## 4-atom Bi cluster on CH3-terminated Si(111), with one CH3 per top-layer Si atom, minimum-energy configuration found, non-reacted with the surface
r2SCAN+rVV10 results
remark: this method missed its lab check
energy released per atom when isolated adatoms aggregate into the cluster (positive if exothermic): 1.91 eV
adatom detachment energy (one atom, final state an isolated adatom): 3.32 eV
binding energy per atom relative to free atoms (positive = bound): 2.07 eV
energy to split into supported clusters of 2 and 2 atoms: 3.27 eV

## Ru(0001)-supported Mg4 cluster, minimum-energy configuration found, non-reacted with the surface
r2SCAN+rVV10 results
remark: this method missed its lab check; the program warned about an electronic state
energy released per atom when isolated adatoms aggregate into the cluster (positive if exothermic): -0.11 eV
adatom detachment energy (one atom, final state an isolated adatom): -0.18 eV
per-atom energy with the bulk metal as zero: -0.77 eV
binding energy per atom relative to free atoms (positive = bound): 2.59 eV
energy to split into supported clusters of 2 and 2 atoms: -0.23 eV